Computed values

| Formula | Symmetry | System | Functional | Result |
|---|---|---|---|---|
| ZnCN2 | R-3m | +2% uniaxial strain along [1-100] | r²SCAN+rVV10 | strain energy 1.483 meV/atom; uniaxial stress (tension positive) 2.411 GPa |
| Ir3Pt2Al5 | P4/mmm | -2% biaxial strain in the (001) plane | MACE-MPA-0 (machine-learned potential) | strain energy 7.742 meV/atom; half-trace of the in-plane stress tensor (compression negative) -4.740 GPa |
| AgF5Mg2 | Cmcm, orthorhombic | (001)-plane biaxial strain: +2%, cell clamped out of plane | DFT (r2SCAN) | strain energy 5.413 meV/atom; half-trace of the in-plane stress tensor (compression negative) 3.350 GPa |
| La2O7Zr2 pyrochlore | - | biaxially strained by +2.4% in the (111) plane | DFT (r2SCAN) | strain energy 15.64 meV/atom; half-trace of the in-plane stress tensor (compression negative) 6.982 GPa |
| MgAu2Ga | Fm-3m | +2.4% biaxial strain in the (001) plane | PET-MAD-S 1.6 (machine-learned potential) | strain energy -0.597 meV/atom; half-trace of the in-plane stress tensor (compression negative) -0.169 GPa |
| wurtzite SZn | P63mc, hexagonal | strained +2.4% in shear between [1-100] and [11-20] | Stillinger-Weber (force field) | strain energy 0.812 meV/atom; σ_shear 0.564 GPa |
| Al5Co4Ru | Cmmm, orthorhombic | biaxially strained by -1.6% in the (001) plane | MACE-MPA-0 (machine-learned potential) | strain energy 6.393 meV/atom; half-trace of the in-plane stress tensor (compression negative) -5.340 GPa |
| NiOs2PdSn4Ta4 | I-4, tetragonal | biaxially strained by -1.5% in the (001) plane | PET-OMat-S+D3(BJ) (machine-learned potential) | strain energy 6.834 meV/atom; half-trace of the in-plane stress tensor (compression negative) -3.830 GPa |